Crystal; Space group; System; Theory; Remark; Result
AgS2 (100); Pa-3; slab: large; RPBE; relaxed again to a volume 10% larger than its try's; "adsorption energy of O by RPBE 1.38 eV; adsorption energy of OH by RPBE 0.88 eV; adsorption energy of O less that of OH by RPBE 0.50 eV"
Zr2Au3Al4 (101); Cmce; -; RPBE; -; adsorption energy of O by RPBE -2.63 eV
Rh3In5AlTe (100); Fmm2; -; RPBE; -; "adsorption energy of O by RPBE 0.01 eV; adsorption energy of CO by RPBE -1.42 eV; adsorption energy of O less that of CO by RPBE 1.42 eV"
Co6GeSi; P-6m2; (10-10) surface; RPBE; -; adsorption energy of O by RPBE 0.04 eV
FeB; Cmcm; (111) surface, slab: large; RPBE; -; adsorption energy of O by RPBE -0.25 eV
Ti7WN8; Fm-3m; (100) surface, slab: large; RPBE; -; adsorption energy of O by RPBE -1.00 eV
Heusler Rh2MnGe; Fm-3m; (110) surface; RPBE; -; "adsorption energy of O by RPBE 0.59 eV; adsorption energy of CO by RPBE -1.49 eV; adsorption energy of O less that of CO by RPBE 2.08 eV"
MgNi26Pd2In8Ga3N8 (001); Pm; -; RPBE; -; "adsorption energy of O by RPBE 0.92 eV; adsorption energy of CO by RPBE -1.03 eV; adsorption energy of O less that of CO by RPBE 1.95 eV"
YPd4AgHg (010); Cmmm; -; RPBE; -; adsorption energy of O by RPBE 2.77 eV
Fe2Pt (001); P2/m; slab: large; RPBE; -; adsorption energy of O by RPBE 0.47 eV
Sc3Te4 (100); I-43m; -; RPBE; -; "adsorption energy of O by RPBE -1.73 eV; adsorption energy of CO by RPBE -0.53 eV; adsorption energy of O less that of CO by RPBE -1.20 eV"
FeCo4Ge (001); Cmme; slab: large; RPBE; -; adsorption energy of O by RPBE 0.77 eV
SmPt2Ge (101); Pnma; -; RPBE; relaxed again to a volume 9% larger than its try's; "adsorption energy of O by RPBE -0.41 eV; adsorption energy of CO by RPBE -1.06 eV; adsorption energy of O less that of CO by RPBE 0.64 eV"
antiperovskite PdCu3N (100); -; -; RPBE; -; "adsorption energy of O by RPBE 1.02 eV; adsorption energy of CO by RPBE -1.29 eV; adsorption energy of O less that of CO by RPBE 2.32 eV"
Co15Ni2Sn (010); Cmcm; -; RPBE; -; adsorption energy of O by RPBE 1.21 eV
Fe9GaGe2; P4/mmm; (113) surface; RPBE; -; "adsorption energy of O by RPBE -0.22 eV; adsorption energy of C by RPBE 2.21 eV; adsorption energy of C less that of O by RPBE 2.42 eV"
Co3Si; P63/mmc; (10-10) surface, slab: large; RPBE; -; adsorption energy of O by RPBE 0.05 eV
CsTa16C8P4Se8 (0001); P-6m2; slab: large; RPBE; -; adsorption energy of O by RPBE 2.35 eV
NaCo2O4; R-3m; (0001) surface; RPBE; -; adsorption energy of O by RPBE 3.31 eV
La2BC (100); C2/m; -; RPBE; -; adsorption energy of O by RPBE -2.44 eV
FeAlCrO4 (110); Imma; -; RPBE; -; "adsorption energy of O by RPBE 0.51 eV; adsorption energy of CO by RPBE -0.71 eV; adsorption energy of O less that of CO by RPBE 1.22 eV"
Sc5Hg2B8 (0001); P-3m1; slab: large; RPBE; -; adsorption energy of O by RPBE 1.91 eV
Rh4Pd2Be5 (010); Cmmm; -; RPBE; -; "adsorption energy of O by RPBE -0.47 eV; adsorption energy of N by RPBE -0.08 eV; adsorption energy of N less that of O by RPBE 0.38 eV"
Pt4AlSn3Te4 (010); P1; slab: large; RPBE; -; "adsorption energy of O by RPBE 0.76 eV; adsorption energy of CO by RPBE -0.71 eV; adsorption energy of O less that of CO by RPBE 1.47 eV"